DFT results

When a near-interface interstitial H atom in the Al₂O₃-on-In₀.₅Ga₀.₅As(110) stack (0.3 Å into the amorphous Al2O3 from interface 2, the lower (110) face of In0.5Ga0.5As against Al2O3, bonded to 1 As at charge +1, bonded to 1 Al + 1 Ga at charge -1) is calculated with TASK (remark: one site in one model; shallow levels aren't counted; includes a wider rearrangement of the stack), the energetically favoured charge state with E_F at the top of the In₀.₅Ga₀.₅As valence band is 1 e and the thermodynamically stable charge state at E_F = E_CBM in In₀.₅Ga₀.₅As is -1 e.